Simulation summary

According to HISS, a near-interface Si dangling bond with three N back-bonds at Si3N4 on both polar faces of Al0.25Ga0.75N (5.1 Å into the amorphous Si3N4 from interface 2, the N face, (000-1), of Al0.25Ga0.75N against Si3N4, total charge 0, reaction: among the atoms of Si-H + NH3, a step that breaks Si-H, Si-H and N-H and forms Si-H, Si-H and H-N) (remark: one path at one site in one model; a more direct path may be much lower; not checked against measurements) has an energy of the transition state with respect to a lone neutral passivated site and a free NH3 molecule of 2.51 eV.